PBEsol on rescaled r2SCAN geometries run on orthorhombic titanium silicide TiSi₂ [No. 70], freestanding (111) thin film (t = 1.24 nm), a < b < c setting, 20 atomic layers, Si-terminated on both faces with the cut 0.28 Å above the next Si layer, ordered O adlayer of 4.4 atoms/nm² on the top face, 300 K, current along [11̄0] (remark: not checked against measurements; partly reconstructed from the ideal cut) finished: ballistic electrical conductance per unit width with a rigid -0.2 eV shift of the Fermi level = 7.25 G₀/nm, ballistic electrical conductance per unit width with a rigid -0.1 eV shift of the Fermi level = 6.65 G₀/nm, ballistic electrical conductance per unit width with a rigid +0.1 eV shift of the Fermi level = 5.94 G₀/nm, ballistic electrical conductance per unit width with a rigid +0.2 eV shift of the Fermi level = 5.09 G₀/nm
DFT (r2SCAN) run on Ni2Si [Pnma], free-standing 0.74 nm thick (010) film, 4 atomic layers, 300 K, current along [001] (remark: not checked against measurements) finished: ballistic conductance divided by width (Gb/W) = 6.68 G₀/nm, area-specific ballistic conductance G_bal/A = 0.699 ×10¹⁵ S/m², ballistic conductance per area normalized to the bulk value = 1.16, conductivity normalised by its bulk value at the same constant τ = 0.738